- amorphous InGaZnO₄, O atom (bonded to 1 In, 2 Ga and 1 Zn at 1.88 to 2.19 Å), sample 6, generated by quenching, no defect introduced: r2SCAN meta-GGA (remark: such values missed their lab check; a learned potential made the glass) ¹⁷O quadrupolar coupling constant C_Q -2.27 MHz, EFG tensor asymmetry 0.75